DFT results

compound  symmetry  system  method  workfunction [eV]
tin(IV) sulfide  -  Br incorporated on the S sublattice in a sheet, 1 in 24  PBE  5.3
Ag$_2$Li  P2/m  (001) slab, 13.5 Å film  PBE+D3  3.4